Simulation summary

## bare Co(0001), surface Co atom (bonded to 9 Co, and to C of the adsorbate; 0.1 Å above the adsorbate-free surface's top heavy atom; one of 5 alike) beside the adsorbed product of the step ZnEt* → Zn* + Et* (earlier: ZnEt2 dissociates at its bond to Et), coverage 1.19 per nm²
RPBE ΔSCF on r²SCAN+rVV10 geometries results
remark: its lab check passed, but had no case like this; the product may have lower forms; about the mean of a spin-split line
core-level Co 2p3/2 binding-energy shift (relative to the substrate's own line): -0.16 eV

## amorphous indium gallium zinc oxide with an atomic ratio of In:Ga:Zn = 1:3:6, O atom (bonded to 1 Ga and 2 Zn; 2.46 Å from the defect) at interstitial H (charge -1; as H on metal; nearest metals Zn at 1.6 Å, Zn at 1.8 Å, Ga at 2.5 Å, Zn at 3.1 Å and In at 3.2 Å)
HSE06 on r²SCAN geometries results
remark: such values missed their lab check; a learned potential made the glass; usually not the lowest form at this charge
quadrupole coupling C_Q of ¹⁷O: -3.89 MHz

## O_i point defect near the interface of a-HfO2 on a-Al2O3, on the a-Al2O3 side, 5.1 Å from interface 2, bonds: 2 O at charge +2, 3 Al at charge -2, Fermi level at the valence band maximum of a-HfO2, chemical potential from O2 molecules
r2SCAN results
remark: one site in one model; the defect moves or rebonds away from this site; not checked against measurements
formation energy (charge 0): 0.93 eV
formation energy (charge -1): 2.03 eV

## a single Zn adatom on θ-TaN(0001), with a full layer of NH in the places of the next N, unreacted with the surface
PBEsol results
remark: the same calculation in r2SCAN+rVV10 missed its lab check; an idealized termination
binding energy against the free atom (positive if bound): 0.13 eV

## LaCl3(10-10), reaction La* + 3 Cl* + Hdmae(g) → La vacancy + LaCl2(dmae)(g) + HCl(g) (dmae = 2-dimethylaminoethoxide) at a top La atom (originally bonded to 8 Cl), 1.96 nm² cell
ωB97M-V//r²SCAN+rVV10 results
remark: r2SCAN+rVV10 missed its lab check on which materials etch
overall reaction energy per atom removed: 5.04 eV

## Si–Br bond scission by OH⁻(aq) in the Si(SiH3)3–Br cluster representing a halogen-etched Si surface, adduct-free direct pathway, 1 M etchant, 4 added explicit waters
ωB97M-V/C-PCM//B3LYP-D4 results
remark: this method missed its lab check; the change with temperature is unreliable; rough, as its top isn't a saddle
log10 of the Eyring rate per bond in s⁻¹ (80 °C, 1 mol/L of etchant): 6.6

## TaSi2 (space group P6222), Rh on Ta's site, rich limits set by the pure elements or spontaneous vacancies, ignoring other compounds
r2SCAN results
remark: not checked against measurements
solution energy (Ta-rich, Rh from bulk Rh): 1.07 eV
solution energy (Si-rich, Rh from bulk Rh): -0.31 eV

## a single Cu adatom on Ag(110)
r²SCAN+rVV10 results
distance to the nearest Ag atom (at its lowest site): 2.48 Å
height above the clean surface's outermost atom (at its lowest site): 0.98 Å
Bader charge (at its lowest site): 0.04 e
magnitude of its Hirshfeld spin moment (at its lowest site): 0.00 μB

## diffusion of the Al self-interstitial along the coincidence interface of Al3Sc(111) with Ru(0001), CSL-type match of 3:13 surface cells, in-plane rotation 16.1°, Ru strain 2.7% and 2.7%
r2SCAN results
remark: this method missed its lab check; an idealized interface; may depend on the cell's width; metastable, as the host can rebuild around the defect
segregation energy from the same defect in bulk Al3Sc (negative if bound): -1.65 eV

## SiO2/Si(001) interface, Si atom (bonded to 1 H at 1.48 Å and 3 Si at 2.33 to 2.34 Å; bonded to the added H; 1.9 Å into the Si from the interface) at P on Si's site with added H (charge 0; 3.2 Å into the Si from the interface) in a stack
PBEsol ΔSCF on HSE06 geometries results
remark: atoms' shifts narrowly missed their lab check; one small model of the interface; the frozen core made Si's shifts 12% too large in test molecules
core-level Si 2p binding-energy shift (relative to the same atom without the defect): -0.25 eV
initial-state part of the Si 2p shift (relative to the same atom without the defect): -0.37 eV
final-state (screening) part of the Si 2p shift (relative to the same atom without the defect): 0.12 eV

## single adatom of Nb at a step of type A (square microfacet) on Al(111)
transition-state theory on PBEsol with r²SCAN+rVV10's prefactor results
remark: the same calculation in r2SCAN+rVV10 missed its lab check on barriers; the adatom is metastable, as it's lower once it enters or rearranges the surface; functionals disagree on its spin; the prefactor is assumed, and may be tenfold off; only a scale, as the barrier is under 3 kT
rate per path of descending the step by exchange (25 °C): 2.5e+11 s⁻¹
rate per path of descending the step by exchange (100 °C): 4e+11 s⁻¹
rate per path of descending the step by exchange (250 °C): 6.7e+11 s⁻¹
rate per path of descending the step by exchange (400 °C): 8.9e+11 s⁻¹

## β-Ga2O3 (space group C2/m), complex of a Ca-on-Ga substitution and a Cl-on-O substitution, charge +1, spin 1/2, on the O site with 3 Ga at a mean 1.91 Å and the Ga site with 6 O at a mean 2.00 Å, about C1 symmetry, nucleus: Ca with 5 O at 2.11 to 2.36 Å and 1 Cl at 2.55 Å, part of the defect, 2.36 Å from the atom with the most spin
HSE06 results
net spin on the atom (in its Voronoi cell): -0.003 electrons
net s spin on the atom (in its PAW sphere): -0.001 electrons
net d spin on the atom (in its PAW sphere): -0.002 electrons